Simulation summary

[r2SCAN+rVV10] PdSe5SF2 [P1, No. 1] (remark: doubtful): hole mass (harmonic mean over directions) = 1.008 m_e
[hybrid DFT (HSE06)] Cd5Zn3S7Te [Cm]: computed smallest direct gap = 2.001 eV
[LAK] Ta2Cd [I4/mmm, No. 139]: density of states within about 0.2 eV of the Fermi level = 0.964 states/eV per atom, mean Fermi velocity = 3.710 10⁵ m/s
[DFT (PBEsol)] Ba2Cd2AsSbF2 [P4mm, No. 99], using the Ba2Zn2AsSbF2 cell parameters: elastic constant C33 = 74.30 GPa, elastic constant C44 = 39.49 GPa, Poisson's ratio (Hill average) = 0.290, longitudinal speed of sound in a polycrystal = 4.032 km/s, transverse speed of sound in a polycrystal = 2.193 km/s, elastic Debye temperature = 260.0 K
[SevenNet-l3i5+D3(BJ) (machine-learned potential)] LuScO3 [R3m, No. 160]: shear modulus (Hill average) = 60.84 GPa, Young's modulus (Hill average) = 162.2 GPa, elastic constant C11 = 261.6 GPa, elastic constant C12 = 146.2 GPa, elastic constant C13 = 113.9 GPa, elastic constant C33 = 204.9 GPa
[DFT (r2SCAN)] Ba2ScMoO6 [Fm-3m]: reflectance at 589 nm = 9.763 %, refractive index at 589 nm = 1.909, extinction coefficient at 589 nm = 0.022, refractive index at 193 nm = 2.670, extinction coefficient at 193 nm = 0.622
[DFT (r2SCAN)] Ba3Nb2TiO9 [P-3m1, No. 164], at p = 20 GPa: change in volume = -8.685 %
[HISS+SOC] NaNbO2 [P-6m2, No. 187]: elastic constant C13 = 28.80 GPa, elastic constant C33 = 338.3 GPa, elastic constant C44 = 38.77 GPa, Poisson's ratio (Hill average) = 0.270, longitudinal speed of sound in a polycrystal = 7.181 km/s, transverse speed of sound in a polycrystal = 4.030 km/s